Fe2PdNi2 in P4/mbm; DFT-PBEsol; lowest optical phonon at the zone centre (negative if imaginary): 59.98 cm⁻¹
monoclinic CuAuPd3(001) surface in C2/c, no. 15, thickness t = 8.9 Å; BLYP; work function: 4.9 eV
InGa3BP5 in R3m; DFT (r2SCAN); formation energy: -0.3 eV per atom
Zr2VFe3 in P63/mmc, (10-10) surface, 13.0 Å film; DFT-PBEsol (remark: doubtful); net magnetic moment: 0.4 μB per atom
orthorhombic BaSiO3(001) surface in P2_12_12_1, no. 19, thickness t = 18.7 Å; SCAN+rVV10; ionization potential: 5.2 eV
tetragonal Ga2MgGeN4(100) surface in I-42m, no. 121, thickness t = 4.6 Å; r2SCAN+SOC; work function: 5.8 eV
orthorhombic In3Au4MgSr2 in C222, no. 21, cadmium substituting for gold (Cd_Au) (site 1 of 3), substituted fraction x = 1/12; vdW-DF-C09; density of states within about 0.4 eV of the Fermi level: 0.477 states/eV per atom
orthorhombic Al8AgNi6Pt in Cmmm, no. 65, neutral antisite nickel on the aluminum sublattice (Ni_Al) (8-fold site), 32 atoms per supercell; DFT-PBEsol; density of states within about 0.4 eV of the Fermi level: 0.444 states/eV per atom
monoclinic Nb3AgO8 in Cm, no. 8; MACE-MPA-0 (machine-learned potential); formation energy: -2.4 eV per atom
alpha-V2Zn3O8, lead substituting for vanadium (Pb_V), substituted fraction x = 1/4; r2SCAN+rVV10; net spin moment of the cell: 0.960 μB; largest spin moment on one atom: 0.176 μB
tetragonal Nb3Ta5C8 in P4/mmm, no. 123, neutral vacancy on the niobium sublattice (V_Nb) (site 1 of 2), 32 atoms per supercell; HISS; density of states within about 0.4 eV of the Fermi level: 0.251 states/eV per atom
tetragonal NbAsO5(100) surface in P4/n, no. 85, thickness t = 6.6 Å; MS0; electron affinity: 5.0 eV
tetragonal Ga4AuSr2Ge3 in P-4m2, no. 115, mercury substituting for gold (Hg_Au), substituted fraction x = 1/4; DFT-PBEsol; density of states within about 0.4 eV of the Fermi level: 0.309 states/eV per atom
rhombohedral Bi2AsTe in R-3m, no. 166; DFT (r2SCAN); formation energy: 0.0 eV per atom
In2GaAl2As5 in I-4m2, Zn substituting for Al, 1 in 6; PET-OMat-S+D3(BJ) (machine-learned potential); substitution energy: 0.8 eV
hexagonal Cu2Hf(10-11) surface in P6/mmm, no. 191, thickness t = 20.1 Å; hybrid DFT (HSE06) (remark: doubtful: it includes the strain energy of another functional's geometry); surface energy: 1.7 J/m²
tetragonal Pt2MnMg in P4/mmm, no. 123; DFT-PBEsol (remark: not the ground state); density of states within about 0.4 eV of the Fermi level: 0.363 states/eV per atom; spin polarisation near the Fermi level: 3.69 %; largest spin moment on one atom: 3.933 μB
Ta5NbSi4 in P4/m; MS-B86bl; formation energy: -0.5 eV per atom
V5Cr4 in I4/mmm; DFT (r2SCAN); formation energy: 0.0 eV per atom
orthorhombic Ni2Ru4VTi in Cmmm, no. 65; WC (remark: doubtful: it includes the strain energy of another functional's geometry); energy of mixing from VRu2Ni and TiRu2Ni in the P4/mmm structure: -2.662 meV/atom
monoclinic Sb4O5Br2 in P2_1/c, no. 14, neutral vacancy on the bromine sublattice (V_Br), 44-atom supercell, elemental reference states; DFT (LDA) (remark: doubtful: it includes the strain energy of another functional's geometry); formation energy: 3.3 eV
tetragonal Ga6ZnMg in P4/mmm, no. 123, neutral hydrogen interstitial defect (H_i), 32 atoms per supercell; LDA+SOC; density of states within about 0.4 eV of the Fermi level: 0.354 states/eV per atom
ZrAu2Al in Fm-3m; DFT (r2SCAN); volume: 18 Å³ per atom
tetragonal Ni2FeS4 in I4_1/amd, no. 141, neutral vacancy on the sulfur sublattice (V_S), 28 atoms per supercell; DFT (r2SCAN) (remark: doubtful); mean outward shift of the defect site's first shell of neighbours: -0.021 Å; largest shift of a host atom: 0.129 Å
GaIn2Mg3, thin (010)-oriented layer, ~14 Å thick ({110} of the parent tetragonal lattice); DFT (r2SCAN); calculated band gap: 0.0 eV
trigonal PtSrBa(11-20) surface in P3m1, no. 156, thickness t = 11.0 Å; rev-vdW-DF2 (remark: doubtful: it includes the strain energy of another functional's geometry); surface energy: 0.6 J/m²
rhombohedral In4HgAs4Se(11-20) surface in R3m, no. 160, thickness t = 4.3 Å; AM05; calculated band gap: 1.8 eV
rhombohedral InZnF6(11-20) surface in R-3, no. 148, thickness t = 7.9 Å; hybrid DFT (HSE06) (remark: doubtful: it includes the strain energy of another functional's geometry); surface energy: 0.4 J/m²
Ga3AlB4N8 in P3m1, Hg substituting for B (site 1 of 4), 25% Hg; DFT-PBEsol (remark: doubtful: the moment doesn't fit the electron count, so bands are partly filled on this k-mesh); net spin moment of the cell: 0.780 μB; largest spin moment on one atom: 0.628 μB
1T-SnS2, isolated sheet, number of layers: 1; PBEsol+D3; cleavage energy: 0.4 J/m²
trigonal Ni2TiLaGe2(11-20) surface in P-3m1, no. 164, thickness t = 6.1 Å; DFT (r2SCAN); density of states within about 0.2 eV of the Fermi level: 1.016 states/eV per atom
monoclinic In6Pd6Ca in C2/m, no. 12, neutral antisite palladium on the indium sublattice (Pd_In) (14-fold site), 26-atom supercell, elemental reference states; r2SCAN+SOC (remark: doubtful: it includes the strain energy of another functional's geometry); formation energy: 0.6 eV